barium titanium oxide (BaTi5O11) in P21/c, Cu interstitial by r2SCAN, against HSE06's band edges → deepest defect level measured from the nearest band edge 1.44 eV
Rb-In-Bi compound Rb3InBi2 in Ibam, H interstitial by r2SCAN+rVV10, against HSE06's band edges → deepest defect level measured from the nearest band edge 0.05 eV, position of the defect's donor level below E_CBM 0.05 eV, acceptor level above the VBM 0.58 eV, formation energy of H_i⁺ at the VBM 0.79 eV
magnesium cadmium telluride (MgCdTe2) in P-4m2, Sb replacing Te by r2SCAN+rVV10, against HSE06's band edges → deepest defect level measured from the nearest band edge 0.91 eV, acceptor transition level of the dopant relative to the valence-band maximum 0.91 eV
CdMg2SeS2 in Cmc21, Li replacing Mg by r2SCAN+rVV10, against HSE06's band edges → deepest defect level measured from the nearest band edge 1.04 eV, acceptor transition level of the dopant relative to the valence-band maximum 1.04 eV
Ba4GeSiS8 in Pmc21, K on Ba's site by r2SCAN+rVV10, against HSE06's band edges → deepest defect level measured from the nearest band edge 0.71 eV, acceptor level above the VBM 0.71 eV, classical capture barrier 1.66 eV
ScGa3N4 in Cm, interstitial Ga by r2SCAN, against HSE06's band edges → deepest defect level measured from the nearest band edge 1.09 eV
cadmium oxide (CdO) in Fm-3m, As interstitial by a hydrogen-like model (on r2SCAN's band mass) (remark: a hydrogen-like estimate) → deepest defect level measured from the nearest band edge 0.17 eV
Ge2As2Se5 in P-3m1, interstitial H by r2SCAN+rVV10, against HSE06's band edges → deepest defect level measured from the nearest band edge 0.19 eV, position of the defect's donor level below E_CBM 0.56 eV, acceptor level above the VBM 0.19 eV, formation energy of H_i⁺ at the VBM 0.69 eV
ZrSnO4 in Cmmm, interstitial Cu by r2SCAN, against HSE06's band edges → deepest defect level measured from the nearest band edge 1.54 eV
As2Te2Se in R-3m, Al interstitial by r2SCAN+rVV10, against HSE06's band edges (remark: relaxed again to a volume 8% larger than its try's) → deepest defect level measured from the nearest band edge 0.21 eV
calcium tantalum oxide (Ca3Ta2O8) in I41/a, Ga interstitial by r2SCAN, against HSE06's band edges → deepest defect level measured from the nearest band edge 2.41 eV
GeAs4Te7 in P-3m1, Sb on Te's site by a hydrogen-like model (on r2SCAN+rVV10's band mass) (remark: a hydrogen-like estimate) → deepest defect level measured from the nearest band edge 0.00 eV, EA − EV for Sb 0.00 eV
TeSe6Cl2 in C2/c, Sb replacing Te by r2SCAN+rVV10, against HSE06's band edges → deepest defect level measured from the nearest band edge 0.79 eV, position of the defect's donor level below E_CBM 1.84 eV, acceptor transition level of the dopant relative to the valence-band maximum 0.79 eV
CaGeO3 perovskite in Pnma, Sn on Ca's site by r2SCAN, against HSE06's band edges → deepest defect level measured from the nearest band edge 1.03 eV
Pr3Si2O7Cl3 in P21, H interstitial by r2SCAN+rVV10, against HSE06's band edges (remark: 4f levels left out) → deepest defect level measured from the nearest band edge 2.26 eV, position of the defect's donor level below E_CBM 2.26 eV, acceptor level above the VBM 4.12 eV, formation energy of H_i⁺ at the VBM -2.07 eV
titanium tin oxide (TiSn7O16) in Immm, Au interstitial by r2SCAN, against HSE06's band edges → deepest defect level measured from the nearest band edge 1.53 eV
wurtzite MgSe, Mg self-interstitial by r2SCAN+rVV10, against HSE06's band edges → deepest defect level measured from the nearest band edge 0.99 eV
TeSe4 in Cc, Sb replacing Te by r2SCAN+rVV10, against HSE06's band edges → deepest defect level measured from the nearest band edge 0.20 eV, position of the defect's donor level below E_CBM 1.15 eV, acceptor transition level of the dopant relative to the valence-band maximum 0.20 eV
lead tin telluride (PbSnTe2) in R-3m, H interstitial by r2SCAN+rVV10, against HSE06's band edges → deepest defect level measured from the nearest band edge 0.31 eV, position of the defect's donor level below E_CBM 0.31 eV, acceptor level above the VBM 0.35 eV, formation energy of H_i⁺ at the VBM 1.57 eV
C6H4B2N2SeCl6 in C2/c, Be on B's site by r2SCAN+rVV10, against HSE06's band edges → deepest defect level measured from the nearest band edge 0.94 eV, position of the defect's donor level below E_CBM 2.32 eV, acceptor transition level of the dopant relative to the valence-band maximum 0.94 eV
chalcopyrite AlAgTe2, Be replacing Al by a hydrogen-like model (on r2SCAN+rVV10's band mass) (remark: a hydrogen-like estimate) → deepest defect level measured from the nearest band edge 0.07 eV, acceptor level above the VBM 0.07 eV
3C-SiC, Al interstitial by r2SCAN, against HSE06's band edges → deepest defect level measured from the nearest band edge 0.54 eV
GaCuOS in P21/c, Al interstitial by r2SCAN, against HSE06's band edges → deepest defect level measured from the nearest band edge 0.34 eV
In2Si2O7 in C2/m, Al interstitial by r2SCAN, against HSE06's band edges → deepest defect level measured from the nearest band edge 1.12 eV